DFT results

[PBEsol] V3Mo5 [Im-3m], neutral Mo vacancy (next to 8 Mo), 32-atom cell, Mo-rich (remark: doubtful: the cell, or its vacuum, may be too small for this result): formation energy = 3.7 eV